DFT results

compound, symmetry, system, method, remark, result
Zn2Sn2AsSb3, No. 5, -, vdW-DF3-opt2, -, V/N 30 Å³/atom
Ga3Al2P3Sb2, No. 44, -, PET-OMat-S (machine-learned potential), without LO-TO splitting, highest optical phonon frequency at Γ 405 cm⁻¹
Rb2KAlF6, No. 164, -, GGA-PBEsol, -, electron band mass 0.66 m0
8H-SiC, No. 186, +1.5% uniaxial strain parallel to [1-100], GFN1-xTB (tight binding), -, strain energy 2.749 meV/atom; axial stress under uniaxial loading (tensile positive) 5.200 GPa